Simulation summary

formula; space group; system; theory; remark; result
(001) ZrPtSi surface; Pnma, orthorhombic; top layer Zr, then Si; r2SCAN; -; work function 3.9 eV
2H-WS2; P63/mmc; Re on W's site next to a vacancy of W; HSE06; "Re_W–v_W(-3) may not be converged; shallow levels aren't counted"; lowest stable charge -3 e